antimonselite (Sb2Se3), Ge on the Se site (GeSe), Wyckoff 4c, CN = 3 (Sb), d_avg = 2.87 Å
functional: DD-RSH-CAM
nearest-neighbor Ge-Sb distance (charge state -2): 2.72 Å
displacement of Ge from the lattice site in charge state -2: 0.24 Å